{"compound": "Fr2KYBr6", "space_group": "No. 225", "method": "r²SCAN+rVV10", "electron density-of-states effective mass [m_0]": 4.1, "effective conduction band density of states (300 K) [cm⁻³]": 2.1e+20, "energy of the next conduction band above the lowest one [eV]": 0.00, "effective mass (holes) [m_0]": 2.3, "hole density-of-states effective mass [m_0]": 8.5, "effective density of states in the valence band at 300 K [cm⁻³]": 6.2e+20}
{"compound": "LiFeSi2O6", "space_group": "No. 14", "method": "r²SCAN+U", "electron density-of-states effective mass [m_0]": 25, "effective conduction band density of states (300 K) [cm⁻³]": 3.1e+21, "energy offset of the next same-spin conduction band [eV]": 0.00, "effective mass (holes) [m_0]": 5.2, "hole density-of-states effective mass [m_0]": 8.1, "effective density of states in the valence band at 300 K [cm⁻³]": 5.8e+20}
{"compound": "SrLa3VO8", "space_group": "No. 63", "method": "r²SCAN", "electron density-of-states effective mass [m_0]": 6.8, "effective conduction band density of states (300 K) [cm⁻³]": 4.5e+20, "energy of the next conduction band above the lowest one [eV]": 0.00, "effective mass (holes) [m_0]": 2.7, "hole density-of-states effective mass [m_0]": 6.2, "effective density of states in the valence band at 300 K [cm⁻³]": 3.9e+20}
{"compound": "RbMn(NO2)3", "space_group": "No. 146", "method": "r²SCAN+U", "electron density-of-states effective mass [m_0]": 14, "effective conduction band density of states (300 K) [cm⁻³]": 1.3e+21, "energy offset of the next same-spin conduction band [eV]": 0.01, "effective mass (holes) [m_0]": 6.3, "hole density-of-states effective mass [m_0]": 7.0, "effective density of states in the valence band at 300 K [cm⁻³]": 4.6e+20}